trigonal TaNbW2S8 [P3m1, trigonal], neutral tungsten vacancy (site 1 of 2), 36-atom cell; r2SCAN+rVV10; electronic density of states near the Fermi level (within about 0.4 eV) 0.383 states/eV per atom
PtB [Fmmm]; DFT (LDA); electronic density of states near the Fermi level (within about 0.4 eV) 0.104 states/eV per atom